First-principles data

Q: What does PBEsol give for IrCu2 in P-3m1, trigonal?
A: The volume is 12.5 A^3/atom.

Task: estimate the LDA result for cyanogen in Pbca, orthorhombic (at 4 GPa).
Answer: volume 11.3 A^3/atom

Q: What does r2SCAN give for MgGaNO in Pca21, orthorhombic?
A: The volume is 11.7 A^3/atom.

Q: What does PBEsol give for KTlCu4Nb2S8 in Pm, monoclinic (-1% biaxial strain in the (100) plane)?
A: The volume is 22.1 A^3/atom.

Q: What does r2SCAN give for MgCd2Se3 in Cc, monoclinic?
A: The volume is 27.9 A^3/atom.

Q: What does HSE12s give for TaFeIr2 in I-4m2, tetragonal (remark: not the ground state)?
A: The volume is 14.7 A^3/atom.

Q: What does Hartree-Fock give for aluminum niobate in Pnc2, orthorhombic?
A: The volume is 10.0 A^3/atom.

Task: estimate the PBEsol+D3(BJ) result for GaAlSeS in P3m1, trigonal.
Answer: volume 21.9 A^3/atom

Q: What does r2SCAN give for TiOsP in P-62m, hexagonal?
A: The volume is 13.8 A^3/atom.

Task: estimate the LDA result for InBiO4 in Cmmm (+1.5% biaxial strain in the (001) plane).
Answer: volume 13.4 A^3/atom

Task: estimate the GFN1-xTB (tight binding) result for In8P7As in F-43m, cubic.
Answer: volume 26.8 A^3/atom

Q: What does PBEsol give for BaWSe4 in I41/amd, tetragonal (+2% biaxial strain in the (001) plane)?
A: The volume is 36.1 A^3/atom.

Task: estimate the r²SCAN+D3(BJ) result for In3GaTeSe2S in Cm, monoclinic.
Answer: volume 29.4 A^3/atom

Task: estimate the r2SCAN result for Sn7Si in R3m, rhombohedral.
Answer: volume 33.3 A^3/atom

Task: estimate the SevenNet-l3i5 (machine-learned potential) result for LaCoAl4Ge2 in R-3m, rhombohedral.
Answer: volume 19.9 A^3/atom

Task: estimate the AM05 result for Cd3HgSe2STe in Cm, monoclinic.
Answer: volume 29.3 A^3/atom

Task: estimate the MACE-MPA-0 (machine-learned potential) result for Ag3As11 in Cm, monoclinic (+2% biaxial strain in the (001) plane).
Answer: volume 26.3 A^3/atom

Task: estimate the SCAN+rVV10 result for ScPtNiZn in I-4m2, tetragonal.
Answer: volume 14.2 A^3/atom

Q: What does MS2 give for TiZnGe in P-6m2, hexagonal?
A: The volume is 14.9 A^3/atom.

Task: estimate the HSE06 result for Mg2Cd4TeSSe4 in C2/m (-0.75% biaxial strain in the (001) plane).
Answer: volume 22.4 A^3/atom

Task: estimate the HSE06 result for MgHgPb2P4 in I-4, tetragonal.
Answer: volume 26.5 A^3/atom

Task: estimate the PBEsol result for Ta7Pt in I4/mmm, tetragonal.
Answer: volume 17.2 A^3/atom

Task: estimate the r²SCAN+SOC result for LaCuAl2Ga in I4mm, tetragonal (+1.5% biaxial strain in the (001) plane).
Answer: volume 19.6 A^3/atom

Q: What does r2SCAN give for Ag2CuSiSSe3 in Cm, monoclinic?
A: The volume is 22.5 A^3/atom.

Q: What does BEEF-vdW give for Na2CaCl4 in Cmmm, orthorhombic?
A: The volume is 26.9 A^3/atom.

Task: estimate the BEEF-vdW result for Ni4Au in C2/m, monoclinic.
Answer: volume 12.9 A^3/atom

Q: What does PBEsol give for SnSi2 in Imma, orthorhombic?
A: The volume is 24.0 A^3/atom.

Task: estimate the r²SCAN+D3(BJ)-ATM result for RuCu3 in I4/mmm, tetragonal.
Answer: volume 12.0 A^3/atom

Q: What does r²SCAN+rVV10 give for Lu2AuO2 in I4/mmm, tetragonal?
A: The volume is 16.4 A^3/atom.

Task: estimate the r2SCAN result for eta-Ti3N2 (at 10 GPa).
Answer: volume 10.7 A^3/atom

Q: What does BEEF-vdW give for LiSr2AgAs2 in P-6m2, hexagonal?
A: The volume is 25.3 A^3/atom.

Q: What does PBEsol give for SrCaPd2Au8 in Imm2?
A: The volume is 19.9 A^3/atom.